diamond cubic Si (Fd-3m), S on Si's site next to Sn on Si's site, net spin 0 μB at charge +2 and 1 μB at charge +1 by DD-r2SCAN (remark: other motions may carry the capture; such barriers missed their lab check, and real ones can be far lower) => Marcus activation energy for electron capture by the defect in charge state +2 2.16 eV
baddeleyite-type HfO2, point defect Ni_{Hf}, total magnetic moment 2 μB for q = 0 and 1 μB for q = -1 by HISS (remark: the spin is unsure; a lower electronic state was found; such barriers missed their lab check, and real ones can be far lower) => Marcus activation energy for electron capture by the defect in charge state 0 2.12 eV
β-Si3N4, point defect Pd_{Si}, total magnetic moment 3 μB for q = -1 and 2 μB for q = -2 by DD-r2SCAN (remark: the spin is unsure; such barriers missed their lab check, and real ones can be far lower) => Marcus activation energy for hole capture by the defect in charge state -2 2.03 eV
alpha-Ge, point defect Mn_{i}, total magnetic moment 5 μB for q = +2 and 4 μB for q = +1 by HSE06 hybrid DFT (remark: such barriers missed their lab check, and real ones can be far lower) => Marcus activation energy for electron capture by the defect in charge state +2 0.20 eV, classical activation energy for hole capture at charge +1, from the CC diagram 0.43 eV, Marcus activation energy for hole capture by the defect in charge state +1 0.50 eV
4H-SiC (P6_3mc, #186), point defect Ag_{Si}, at a hexagonal (h) Si lattice site, total spin moment 3 μB in the 0 charge state and 2 μB in the -1 charge state by r2SCAN meta-GGA (remark: the spin is unsure; such barriers missed their lab check, and real ones can be far lower) => Marcus activation energy for electron capture by the defect in charge state 0 1.45 eV, classical activation energy for hole capture at charge -1, from the CC diagram 1.01 eV, Marcus activation energy for hole capture by the defect in charge state -1 0.88 eV
diamond (C), point defect As_{C}, total magnetic moment 0 μB for q = +1 and 1 μB for q = 0 by HSE06 hybrid DFT (remark: such barriers missed their lab check, and real ones can be far lower) => Marcus activation energy for electron capture by the defect in charge state +1 0.01 eV
wurtzite AlN (P63mc), B on Al's site, net spin 1 μB at charge +1 and 0 μB at charge 0 by HSE06 hybrid DFT (remark: from an extrapolated curve; such barriers missed their lab check, and real ones can be far lower) => Marcus activation energy for electron capture by the defect in charge state +1 1.91 eV, classical activation energy for hole capture at charge 0, from the CC diagram 0.33 eV, Marcus activation energy for hole capture by the defect in charge state 0 0.17 eV
α-quartz SiO2 (P3221), interstitial Fe, net spin 3 μB at charge -1 and 2 μB at charge -2, in a metastable form at charge -2 by HISS (remark: one vibration describes it poorly; from an extrapolated curve; such barriers missed their lab check, and real ones can be far lower) => Marcus activation energy for electron capture by the defect in charge state -1 0.23 eV
hexagonal GaN, Vac_{N}–Si_{Ga} complex, net magnetization 1 μB (q = +3), 0 μB (q = +2), metastable geometry for q = +3 by DD-r2SCAN (remark: one charge is never the lowest (negative U); the pair isn't bound at some charges; such barriers missed their lab check, and real ones can be far lower) => Marcus activation energy for electron capture by the defect in charge state +3 1.61 eV, classical activation energy for hole capture at charge +2, from the CC diagram 0.08 eV, Marcus activation energy for hole capture by the defect in charge state +2 0.08 eV
bixbyite In2O3 (Ia-3), vacancy of O next to interstitial H, net spin 0 μB at charge +3 and 1 μB at charge +2 by HSE06 hybrid DFT (remark: one charge is never the lowest (negative U); the pair isn't bound at some charges; the host also self-traps holes; from an extrapolated curve; such barriers missed their lab check, and real ones can be far lower) => Marcus activation energy for hole capture by the defect in charge state +2 1.96 eV
InGaZnO4 (P2/m, #10), point defect S_{O}, ordered cation arrangement, at the O site with 1 Ga and 3 In nearest neighbours, mean distance 2.15 Å, net magnetization 1 μB in charge state +1 and 0 μB in charge state 0, metastable structure in charge state +1 by HSE06 hybrid DFT (remark: one charge is never the lowest (negative U); from an extrapolated curve; such barriers missed their lab check, and real ones can be far lower) => Marcus activation energy for electron capture by the defect in charge state +1 0.79 eV, classical activation energy for hole capture at charge 0, from the CC diagram 0.02 eV, Marcus activation energy for hole capture by the defect in charge state 0 0.04 eV
β-Ga2O3 (C2/m, #12), H_{i}–Vac_{O} complex, O site in a shell of 3 Ga, mean radius 1.91 Å, charge states +2 and +1 with net moments of 1 μB and 0 μB respectively, the +2 state being metastable by HISS (remark: one charge is never the lowest (negative U); the pair isn't bound at some charges; the host also self-traps holes; from an extrapolated curve; such barriers missed their lab check, and real ones can be far lower) => Marcus activation energy for hole capture by the defect in charge state +1 0.16 eV
zinc-blende SiGe, point defect Si_{i}, ordered alloy, total magnetic moment 1 μB for q = +1 and 0 μB for q = 0 by DD-r2SCAN (remark: one charge is never the lowest (negative U); one vibration describes it poorly; the carrier changes its orbital on the way; such barriers missed their lab check, and real ones can be far lower) => Marcus activation energy for electron capture by the defect in charge state +1 0.28 eV, classical activation energy for hole capture at charge 0, from the CC diagram 0.03 eV, Marcus activation energy for hole capture by the defect in charge state 0 0.03 eV
α-Al2O3 (R-3c, #167), point defect Rh_{i}, net magnetization 0 μB (q = +3), 1 μB (q = +2), metastable geometry for q = +2 by DD-r2SCAN (remark: such barriers missed their lab check, and real ones can be far lower) => Marcus activation energy for electron capture by the defect in charge state +3 2.28 eV, classical activation energy for hole capture at charge +2, from the CC diagram 1.53 eV, Marcus activation energy for hole capture by the defect in charge state +2 1.19 eV